## BaPb3O4 (Pm)
rev-vdW-DF2 results
average volume per atom: 19.5 Å^3/atom

## VCr4Al (P4/mmm)
GGA-PBEsol results
average volume per atom: 12.0 Å^3/atom